Calculated properties

Ni at the Σ5 [001] symmetric tilt grain boundary with (310) boundary plane in fcc Cu, dopant on Cu site, 4.95 dopant atoms/nm² by PBEsol + Landauer transport (remark: the same calculation in r2SCAN missed its lab check on pure metals' clean boundaries; the solute hardly binds there; the solute's site lies off the boundary plane) => specific resistance added to the clean boundary's 0.093 fΩ m², specific resistance 0.245 fΩ m², mean electron reflection probability 22.0 %, Landauer conductance per area 0.8957 ×10¹⁵ S/m²
Zr3Te (I-4), r2SCAN structure by LAK + Boltzmann transport with a constant mean free path (remark: the same calculation in r2SCAN missed its lab check) => ordinary weak-field Hall coefficient at 295 K (negative if electron-like) (field along a) -0.947 ×10⁻¹⁰ m³/C, ordinary weak-field Hall coefficient at 295 K (negative if electron-like) (field along c) 6.57 ×10⁻¹⁰ m³/C, ordinary weak-field Hall coefficient at 295 K (negative if electron-like) (averaged over directions) 1.56 ×10⁻¹⁰ m³/C
a-InGaZnO4 (cooling rate 3 K/ps), H atom (neighbours Zn at 1.68 Å (which has 4 O), Ga at 2.11 Å (5 O); nearest O at 2.34 and 2.36 Å) with the most spin in its sphere at interstitial H (charge 0; as H on metal; nearest metals Zn at 1.7 Å, Ga at 2.1 Å, Ga at 2.6 Å, In at 2.9 Å and In at 3.3 Å) by HSE06 on r2SCAN geometries (remark: a learned potential made the glass; the structure isn't a minimum in HSE06; this form is never the stable one in HSE06) => net s spin on the atom (in its PAW sphere) 0.236 electrons
Rh (Fm-3m, #225), interstitial H (H_i), lowest-energy site, H coordinated by 6 Rh by r2SCAN => vibrational energy ħω of H in the fixed host (lowest of three modes) 81 meV, vibrational energy ħω of H in the fixed host (middle of three modes) 81 meV, vibrational energy ħω of H in the fixed host (highest of three modes) 81 meV
gas-phase reaction Si(NEt2)4 + H2S → Si(NEt2)3(SH) + HNEt2 by r2SCAN-D4//PBE0-D3(BJ) (remark: not checked against measurements; the barrier from the reactants' complex may be much higher) => activation enthalpy at 298 K (one step, from separated reactants) 171.7 kJ/mol
gas-phase dissociation Hf(SiMe3)Cl3⁻ → Hf(SiMe3)Cl2⁻ + Cl by ωB97M-V//ωB97X-D3(BJ) (remark: not checked against measurements; a ground state's spin is unsure) => dissociation energy at 0 K 5.54 eV
solid Ni(tmeda)(C8H4F3O2S)2 (C8H4F3O2S has SMILES O=C(C=C([O-])C(F)(F)F)c1cccs1), P21/c phase, molecular solid, 4 formula units in each primitive cell by rev-vdW-DF2 (remark: this method missed its lab check on differences between like compounds; this functional's sublimation energies depend on the pseudopotentials) => static sublimation energy (no vibrations) 159.1 kJ/mol, sublimation enthalpy at 298 K (estimated as the static energy minus 2RT) 154.1 kJ/mol, energy to separate the crystal into unrelaxed molecules 172.2 kJ/mol, energy change of a free molecule on relaxing from its shape in the crystal -13.2 kJ/mol
the reaction Si2H6* → SiH3SiH2* + H* on Si-terminated HfSi(210) (axes b < c < a) by harmonic transition-state theory on RPBE//rev-vdW-DF2 => log10 of the forward rate constant in s⁻¹ (200 °C) 11.5, log10 of the forward rate constant in s⁻¹ (300 °C) 11.9, log10 of the forward rate constant in s⁻¹ (400 °C) 12.1, log10 of the backward rate constant in s⁻¹ (300 °C, per site at unit coverages) 8.7, log10 of the reaction probability per collision from the gas (300 °C) -0.3